DFT results

Compound & Space group & Case & Functional & Calculated band gap [eV] \\
\hline
AlIn$_{5}$P$_{6}$ & Pm & - & DFT-LDA & 0.7 \\
(10$\bar{1}$0) Rh$_{3}$ZrY$_{2}$ surface & P$\bar{3}$m1 & 12.2-Å-thick slab & r2SCAN+SOC & 0.0 \\